DFT results

compound & space group & system & functional & result \\
\hline
Sr6AgN & C2/m & - & r2SCAN & calculated density 3.340 g/cc; mean nearest-neighbour distance 2.713 Å; lattice constant a 7.480 Å; unit cell dimension b 12.50 Å; c lattice constant 7.169 Å; β (conventional cell) 106.1 deg \\
Ti4NbCo5 & P4/mmm & at 1.5 GPa & r2SCAN & volume change -0.878 % \\